* baddeleyite (ZrO2), pair made of Cl replacing O and Nb replacing Zr, charge -1, spin 1/2, on the O site with 3 Zr at a mean 2.09 Å, about C1 symmetry, nucleus: Zr with 7 O at 2.06 to 2.30 Å, 3.4 Å from the atom with the most spin: HSE06 (remark: not checked against measurements; the sign means little, as η is near 1) ⁹¹Zr quadrupole coupling constant CQ -23.0 MHz, asymmetry of the EFG tensor 0.99
* HfZrO4 (space group Pc), Co replacing Hf, polar orthorhombic phase, Hf and Zr in alternate (001) planes, charge 0, spin 5/2, about C1 symmetry, nucleus: Zr with 7 O at 2.05 to 2.29 Å, 3.65 Å from the atom with the most spin: r2SCAN on HSE06 geometries (remark: not checked against measurements; a lower, rearranged state exists) ⁹¹Zr quadrupole coupling constant CQ 20.7 MHz